{"formula": "GaAgIBr3", "sg": "P1", "xc": "hybrid DFT (HSE06)", "calculated smallest direct gap [eV]": 3.76, "bandgap calculated with spin–orbit coupling (SOC) [eV]": 3.59, "calculated minimum direct band gap with spin-orbit coupling [eV]": 3.59}
{"formula": "In2Zn2Ba3Ge4", "sg": "P-3m1", "xc": "hybrid DFT (HSE06)", "bandgap calculated with spin–orbit coupling (SOC) [eV]": 0.00}
{"formula": "RuLi6KO6", "sg": "R-3m", "xc": "DFT (r2SCAN)", "distance to the convex hull [meV/atom]": 0.0, "energy of cohesion [eV atom⁻¹]": 4.26, "D_calc [g/cm^3]": 3.40}
{"formula": "Al7Ag4Ca3", "sg": "C2/m", "xc": "DFT (r2SCAN)", "imaginary part of the interband dielectric function at 3 eV": 9.7, "imaginary part of the interband dielectric function at 5 eV": 4.4}
{"formula": "Y3Pt4Al4", "sg": "Immm", "xc": "DFT (r2SCAN)", "⟨q_Bader⟩(Y) [e]": 1.76, "⟨q_Bader⟩(Pt) [e]": -3.03, "⟨q_Bader⟩(Al) [e]": 1.71}
{"formula": "TlCsTe", "sg": "C2/m", "xc": "r2SCAN+rVV10", "average Bader volume of Cs [Å³]": 41.8, "average Bader volume of Tl [Å³]": 37.0, "average Bader volume of Te [Å³]": 53.4}
{"formula": "La6GeSe2S3", "sg": "C2/m", "xc": "r2SCAN+rVV10", "bulk modulus B0 [GPa]": 77}
{"formula": "SrPoO3·H2O", "sg": "P21/c", "xc": "r2SCAN+rVV10", "average Bader volume of Sr [Å³]": 17.1, "average Bader volume of Po [Å³]": 20.9, "average Bader volume of O [Å³]": 16.7, "average Bader volume of H [Å³]": 1.4}